DFT results

Within r2SCAN-D4/SMD//B3LYP-D4, the aqueous cleavage of the Hf-O bond of Hf(OH)3-OAl(OH)2(H2O) (a cluster model of doped or mixed HfO2) by OH⁻ (microsolvated by 3 additional H2O, c(etchant) = 1 mol/L, bond hydrolysis) (remark: this method missed its lab check; includes the metal's uptake of water; the metal may hold too few waters; forms with a further bridge, which can be much lower, were left out) is found to have a Gibbs energy change ΔG for forming the prereaction complex from the separated reactants at 25 °C of -104.8 kJ mol⁻¹, a ΔG‡ (Hf–O cleavage, 25 °C, vs. separated reactants) of -65.0 kJ mol⁻¹ and a G(product complex) − G(separated reactants) at 25 °C of -99.3 kJ mol⁻¹.